First-principles data

Task: estimate the DFT-r2SCAN result for HfZrTi2Nb2N6 (space group #38) (remark: doubtful: the cell and its end members may not have kept one structure).
Answer: energy of mixing ΔE_mix (reference states: ZrTiNbN3 and HfTiNbN3, both in space group I4mm) 0.564 meV per atom